## ZrMnZn2Cu2 (space group Imm2)
PBEsol results
enthalpy of mixing ΔH$_{mix}$ from the F-43m end members ZrMnZn$_{4}$ and ZrMnCu$_{4}$: -31.13 meV per atom
G$_{H}$: 68.63 GPa
modulus of elasticity (Hill average): 176.1 GPa
Γ-point frequency of the computational cell's topmost phonon branch: 335.6 1/cm
isotropic Poisson ratio (VRH): 0.283
v$_{L}$ (polycrystal): 5.312 km s⁻¹